Simulation summary

formula	space group	case	method	remark	⁹¹Zr isotropic hyperfine coupling constant [MHz]
monoclinic zirconia	P2<sub>1</sub>/c	O<sub>i</sub>–Cl<sub>O</sub> center, charge -2, spin 1/2, on the O site with 3 Zr at a mean 2.09 Å, about C1 symmetry, nucleus: Zr with 7 O at 2.05 to 2.28 Å, 5.63 Å from the atom with the most spin	HSE	hardly checked against measurements for such a metal; much of the isotropic part may be the PAW potential's error; the isotropic part is numerically unsure by about 3 MHz; the orbital term is left out, and may be large; the isotropic part lacks core polarization	-5.15
ordered Hf<sub>0.5</sub>Zr<sub>0.5</sub>O<sub>2</sub>	Pc	H<sub>i</sub>–Y<sub>Zr</sub> center, polar orthorhombic phase, Hf and Zr in alternate (001) planes, charge -1, spin 1/2, about C1 symmetry, nucleus: Zr with 7 O at 2.05 to 2.25 Å, 3.53 Å from the atom with the most spin	r2SCAN on HSE06 geometries	hardly checked against measurements for such a metal; this charge is never the stable one; much of the isotropic part may be the PAW potential's error; the isotropic part is numerically unsure by about 3 MHz; the orbital term is left out, and may be large; the isotropic part lacks core polarization; in a test radical the isotropic part was over 25% off the all-electron value	-9.60